In experiments on AuSn (P63/mmc), the resistivity is 8 μΩ cm (298 K). DFT-PBEsol predicts that δ-AuSn (P63/mmc) has an electrical resistivity at 300 K of 10.8 uOhm cm.
DFT-PBEsol predicts that PdSn (P63/mmc) has an electrical resistivity at 300 K of 10.6 uOhm cm.
DFT-PBEsol gives Zr$_{5}$VC$_{6}$ (P$\bar{3}$m1, no. 164) an electrical resistivity at 300 K of 124.0 uOhm cm.
DFT-r2SCAN predicts that delta-YH$_{2}$ has an electrical resistivity at 300 K of 16.2 uOhm cm.
DFT-PBEsol predicts that SrAgSn (P6$_{3}$/mmc, no. 194) (on the lattice of BaAgSn) has an electrical resistivity at 300 K of 72.4 uOhm cm.
DFT-PBEsol gives Nb$_{2}$WMo$_{4}$ (R3m, no. 160) an electrical resistivity at 300 K of 5.5 uOhm cm.
DFT-r2SCAN predicts that Sr$_{3}$Zn (P4/mmm, no. 123) has an electrical resistivity at 300 K of 24.7 uOhm cm.
DFT-PBEsol gives Ta$_{2}$RuAl$_{3}$ (R$\bar{3}$m, no. 166) (on the lattice of Hf2RuAl3) an electrical resistivity at 300 K of 83.4 uOhm cm.
DFT-r2SCAN gives BaSrPdZn (R3m) an electrical resistivity at 300 K of 31.6 uOhm cm.
DFT-PBEsol predicts that Zr$_{4}$N$_{2}$TeSe (P$\bar{6}$m2, no. 187) has an electrical resistivity at 300 K of 26.6 uOhm cm.
DFT-PBEsol predicts that Au$_{3}$In (Pmm2, no. 25) (on the lattice of Au3Ag) has an electrical resistivity at 300 K of 7.9 uOhm cm.
DFT-PBEsol gives ZrNiSi (P6$_{3}$mc, no. 186) (on the lattice of TiNiSi) an electrical resistivity at 300 K of 28.9 uOhm cm.
DFT-PBEsol gives TaNb$_{2}$W$_{2}$Mo (Amm2, no. 38) an electrical resistivity at 300 K of 5.9 uOhm cm.
DFT-r2SCAN predicts that Hf$_{4}$PtRh (P4/mmm, no. 123) has an electrical resistivity at 300 K of 25.3 uOhm cm.
DFT-PBEsol predicts that RhAl3 (Cmcm) has an electrical resistivity at 300 K of 12.7 uOhm cm.
DFT-r2SCAN gives BaPt$_{2}$In$_{2}$ (I4/mmm, no. 139) an electrical resistivity at 300 K of 19.2 uOhm cm.
DFT-PBEsol predicts that CaMgPd$_{2}$Zn (I$\bar{4}$m2, no. 119) has an electrical resistivity at 300 K of 8.2 uOhm cm.
DFT-PBEsol gives Nb$_{2}$W$_{4}$Mo$_{3}$ (P$\bar{3}$m1, no. 164) an electrical resistivity at 300 K of 5.1 uOhm cm.
Measurements on Hf2InC (P63/mmc) at ambient pressure find a resistivity of 19 μΩ cm (300 K). DFT-r2SCAN gives Hf$_{2}$InC MAX phase (at 4 GPa) an electrical resistivity at 300 K of 11.8 uOhm cm.
DFT-r2SCAN gives IrCu$_{2}$Al$_{4}$ (Cmmm, no. 65) an electrical resistivity at 300 K of 9.6 uOhm cm.
DFT-r2SCAN predicts that Zr$_{3}$CN$_{2}$ (Cm, no. 8) has an electrical resistivity at 300 K of 95.3 uOhm cm.
DFT-PBEsol predicts that ZnY$_{2}$Sc (P4/mmm, no. 123) has an electrical resistivity at 300 K of 75.8 uOhm cm.
DFT-PBEsol predicts that TaRhNi$_{2}$ (P4/mmm, no. 123) has an electrical resistivity at 300 K of 10.1 uOhm cm.
DFT-PBEsol predicts that HfPdAl$_{2}$ (P4/mmm, no. 123) (on the lattice of HfPdGa2) has an electrical resistivity at 300 K of 12.8 uOhm cm.